Computed values

ordered Ba0.5Sr0.5SnN2 (I-4), +1% uniaxial deformation along [110] / HSE06 / calculated lowest direct bandgap 2.260 eV
PbSiC (Imm2) / r2SCAN (remark: doubtful: the k-mesh, or the interpolation on it, may be too coarse; without LO-TO splitting) / highest Γ-point phonon frequency 648 cm-1
RuPd (R-3m) / HISS / DOS near EF (about ±0.2 eV) 0.955 states/eV per atom / average electron speed at the Fermi level 5.198 10⁵ m/s
ordered ZnS0.8Te0.2 (I-4m2) / r2SCAN / formation energy per atom -0.9 eV per atom
ScAgSSe (Cm) / r2SCAN / electron effective mass 0.50 m₀
LaY2Si6 (R-3m) / WC / DOS near EF (about ±0.2 eV) 0.628 states/eV per atom
HfPdZn4 (P6/mmm) / PBEsol / lowest optical phonon frequency at Γ (imaginary shown as negative) 66.86 cm-1 / phonon-limited in-plane resistivity ρab at room temperature 19.41 μΩ-cm / e-ph resistivity at room temperature (I ∥ c) 13.78 μΩ-cm / λ 0.295 / average distance an electron travels between collisions at room temperature 10.10 nm
Pt3Se2S6 (P1) / MACE-MPA-0 (machine-learned potential) / formation energy per atom -0.2 eV per atom